Calculated properties

crystal, symmetry, system, theory, remark, result
RhSi, P213, "free-standing 0.59 nm diameter [100] nanowire, 10 atoms per repeat, as Rh5Si5, 300 K, current along the wire", RPBE on rescaled r2SCAN geometries, not checked against measurements; partly reconstructed from the ideal cut, "ballistic conductance Gb 1.00 G₀; area-normalized ballistic conductance 0.276 ×10¹⁵ S/m²; Sharvin conductance per unit area relative to the bulk value 2.71; conductivity ratio σ/σ_bulk assuming equal, constant relaxation times 6.04"
molybdenum disilicide (MoSi₂), I4/mmm, "freestanding [100]-oriented nanowire, 1.65 nm in diameter,, periodic Mo₁₇Si₃₄ cell of 51 atoms, current parallel to the wire, at 300 K", r2SCAN, "not checked against measurements; magnetic here, unlike the bulk, perhaps spuriously; functionals differ widely on its moments; its moments gain little, and may vanish with more k-points; another spin state competes; the k-mesh may miscount a channel", ballistic Landauer conductance at μ − EF = -0.2 eV 7.82 G₀; ballistic Landauer conductance at μ − EF = -0.1 eV 7.58 G₀; ballistic Landauer conductance at μ − EF = +0.1 eV 7.86 G₀; ballistic Landauer conductance at μ − EF = +0.2 eV 8.59 G₀